{"formula": "the reaction Ir(Me-amd)(CO)2* → Ir(CH3NC(CH3)NCH2)(CO)2* + H* on Ir(111) precovered with 7.4 O per nm²", "case": "1.61 nm² cell, Me-amd: N,N'-dimethylacetamidinate", "xc": "harmonic transition-state theory on RPBE//rev-vdW-DF2", "remark": "may be too fast, as any rise to the separated fragments isn't counted; the reactant is unbound in this method, so this means little", "decadic logarithm of the forward rate coefficient in s⁻¹ at 200 °C": 13.0, "decadic logarithm of the forward rate coefficient in s⁻¹ at 300 °C": 13.1, "decadic logarithm of the forward rate coefficient in s⁻¹ at 400 °C": 13.1}